DFT results

Calculations on LaPt4Si [Cmcm] with r2SCAN meta-GGA yield a quadrupole asymmetry parameter for lanthanum of 0.00.